Calculated properties

Formula, System, Theory, Result
gas-phase reaction MoCl5 + SiF(OSiH3)3 → MoCl4F + SiCl(OSiH3)3, second reactant: a molecular model of a fluoride; surface modeled: silica, ωB97X-D3(BJ), "length of the reacting Mo–Cl bond in the first reactant 2.28 angstrom; Mayer bond order of the reacting Mo-Cl bond in the first reactant 1.13; Hirshfeld atomic charge on molybdenum in reactant 1 0.65 e; separation between the Si and F atoms of the second reactant's reacting bond 1.58 angstrom; Si-F Mayer BO (reacting bond, reactant 2) 1.22; q(Si) (Hirshfeld, reacting atom of reactant 2) 0.63 e"
ligand-exchange intermediate for MoOCl4(g) + Al(CH3)3(g) → MoO(CH3)Cl3(g) + Al(CH3)2Cl(g), "singlet, with both the old and the new bonds", ωB97X-D3(BJ), molybdenum–chlorine distance for the bond that the reaction cleaves 2.51 angstrom; Mayer bond index of the Mo-Cl bond that the reaction cleaves 0.64; aluminum–carbon distance for the bond that the reaction cleaves 2.08 angstrom; Mayer bond index of the Al-C bond that the reaction cleaves 0.59; Mo-C bond distance (bond that forms during the reaction) 2.51 angstrom; Mo-C Mayer bond order (bond formed by the reaction) 0.54
the transition state of the gas-phase reaction MoCl5 + B(OH)(OSiH3)2 → Mo(OB(OSiH3)2)Cl4 + HCl, doublet path; second reactant: a molecular model of boron's hydroxyl; surface modeled: silica, ωB97X-D3(BJ), Mo···Cl separation in the bond undergoing cleavage 2.66 angstrom; Mo-Cl Mayer bond order (breaking bond) 0.55; H···O separation in the bond undergoing cleavage 1.33 angstrom; H-O Mayer bond order (breaking bond) 0.25; r_Mo–O (forming bond) 1.98 angstrom; Mayer bond order between the bond-forming Mo and O atoms 0.65
first-order saddle point along the gas-phase silylation pathway from MoCl5 + SiHCl3 to Mo(SiCl3)Cl4 + HCl, doublet path, ωB97X-D3(BJ), Mo···Cl separation in the bond undergoing cleavage 2.60 angstrom; Mo-Cl Mayer bond order (breaking bond) 0.65; H···Si separation in the bond undergoing cleavage 1.72 angstrom; H-Si Mayer bond order (breaking bond) 0.30; r_Mo–Si (forming bond) 2.81 angstrom; Mayer bond order between the bond-forming Mo and Si atoms 0.56
the reactant complex of the gas-phase protolysis MoOCl4 + H2O2 → MoO(OOH)Cl3 + HCl, singlet, ωB97X-D3(BJ), molybdenum–chlorine distance for the bond that the reaction cleaves 2.33 angstrom; Mayer bond index of the Mo-Cl bond that the reaction cleaves 0.98; hydrogen–oxygen distance for the bond that the reaction cleaves 0.98 angstrom; Mayer bond index of the H-O bond that the reaction cleaves 0.94; Mo-O bond distance (bond that forms during the reaction) 2.48 angstrom; Mo-O Mayer bond order (bond formed by the reaction) 0.26
the gas-phase reaction MoCl5 + Si(OSiH3)3 → MoCl4 + SiCl(OSiH3)3, "second reactant: a molecular model of an E′ centre, which is a threefold Si with an unpaired electron; surface modeled: silica", ωB97X-D3(BJ), length of the reacting Mo–Cl bond in the first reactant 2.28 angstrom; Mayer bond order of the reacting Mo-Cl bond in the first reactant 1.13; Hirshfeld atomic charge on molybdenum in reactant 1 0.65 e
gas-phase protonolysis TS for MoCl4 + HCOOH → Mo(HCOO)Cl3 + HCl, triplet path, ωB97X-D3(BJ), Mo···Cl separation in the bond undergoing cleavage 2.69 angstrom; Mo-Cl Mayer bond order (breaking bond) 0.38; H···O separation in the bond undergoing cleavage 2.25 angstrom; H-O Mayer bond order (breaking bond) 0.00; r_Mo–O (forming bond) 1.98 angstrom; Mayer bond order between the bond-forming Mo and O atoms 0.84
product complex of the vapor-phase ligand redistribution MoOCl3 + AlI3 → MoOCl2I + AlClI2, doublet, ωB97X-D3(BJ), molybdenum–chlorine distance for the bond that the reaction cleaves 4.34 angstrom; Mayer bond index of the Mo-Cl bond that the reaction cleaves 0.00; aluminum–iodine distance for the bond that the reaction cleaves 5.58 angstrom; Mayer bond index of the Al-I bond that the reaction cleaves 0.00; Mo-I bond distance (bond that forms during the reaction) 2.60 angstrom; Mo-I Mayer bond order (bond formed by the reaction) 1.17
abstraction MoCl5(g) + SiH3(g) → MoCl4(g) + SiH3Cl(g), -, ωB97X-D3(BJ), length of the reacting Mo–Cl bond in the first reactant 2.28 angstrom; Mayer bond order of the reacting Mo-Cl bond in the first reactant 1.13; Hirshfeld atomic charge on molybdenum in reactant 1 0.65 e
first-order saddle point along the gas-phase silylation pathway from MoOCl3 + Si2H6 to MoO(SiH3)Cl2 + SiH3Cl, doublet path, ωB97X-D3(BJ), Mo···Cl separation in the bond undergoing cleavage 2.40 angstrom; Mo-Cl Mayer bond order (breaking bond) 0.72; r_Si–Si (bond being broken) 2.64 angstrom; Mayer bond-order index for the dissociating Si-Si bond 0.43; r_Mo–Si (forming bond) 2.61 angstrom; Mayer bond order between the bond-forming Mo and Si atoms 0.67
prereaction complex for gas-phase formation of MoO2(OOH)Cl and HCl from MoO2Cl2 and H2O2 by protonolysis, singlet, ωB97X-D3(BJ), molybdenum–chlorine distance for the bond that the reaction cleaves 2.27 angstrom; Mayer bond index of the Mo-Cl bond that the reaction cleaves 0.95; hydrogen–oxygen distance for the bond that the reaction cleaves 0.97 angstrom; Mayer bond index of the H-O bond that the reaction cleaves 0.95; Mo-O bond distance (bond that forms during the reaction) 2.55 angstrom; Mo-O Mayer bond order (bond formed by the reaction) 0.23
vapor-phase ligand metathesis of MoCl5 with Si2H6 giving MoHCl4 and SiH3SiH2Cl, -, ωB97X-D3(BJ), "length of the reacting Mo–Cl bond in the first reactant 2.28 angstrom; Mayer bond order of the reacting Mo-Cl bond in the first reactant 1.13; Hirshfeld atomic charge on molybdenum in reactant 1 0.65 e; separation between the Si and H atoms of the second reactant's reacting bond 1.49 angstrom; Si-H Mayer BO (reacting bond, reactant 2) 0.95; q(Si) (Hirshfeld, reacting atom of reactant 2) 0.2 e"
the gas-phase protolysis MoO2F2 + HCl → MoO2ClF + HF, -, ωB97X-D3(BJ), length of the new molybdenum–chlorine bond in the first reaction product 2.24 angstrom; Mayer bond order between the newly bonded Mo and Cl atoms in the first product 0.99; Hirshfeld charge of Mo in the first product 0.99 e; interatomic distance R(H-F) of the newly created bond in the second product 0.93 angstrom; Mayer bond order (MBO) of the newly formed H–F bond in the second product 0.97
gaseous MoCl2(NH2)⁻, "quintet, anion of: amidodichloromolybdenum", ωB97X-D3(BJ), distance from the molybdenum centre to a ligand chlorine atom 2.426 angstrom; molybdenum–nitrogen distance 2.015 angstrom; ∠Cl–Mo–Cl 159 °; smallest chlorine–molybdenum–nitrogen angle 100 °; widest angle at molybdenum between Mo–Cl and Mo–N bonds 101 °
the product complex of the gas-phase ligand exchange MoCl4 + AlH3 → MoHCl3 + AlH2Cl, triplet, ωB97X-D3(BJ), molybdenum–chlorine distance for the bond that the reaction cleaves 3.90 angstrom; Mayer bond index of the Mo-Cl bond that the reaction cleaves 0.03; aluminum–hydrogen distance for the bond that the reaction cleaves 3.37 angstrom; Mayer bond index of the Al-H bond that the reaction cleaves 0.00; Mo-H bond distance (bond that forms during the reaction) 1.64 angstrom; Mo-H Mayer bond order (bond formed by the reaction) 0.98
gas-phase protolysis MoOCl4 + CH3CH(CH3)OH → MoO(CH3CH(CH3)O)Cl3 + HCl, -, ωB97X-D3(BJ), "length of the reacting Mo–Cl bond in the first reactant 2.27 angstrom; Mayer bond order of the reacting Mo-Cl bond in the first reactant 1.09; Hirshfeld atomic charge on molybdenum in reactant 1 0.82 e; separation between the H and O atoms of the second reactant's reacting bond 0.96 angstrom; H-O Mayer BO (reacting bond, reactant 2) 0.98"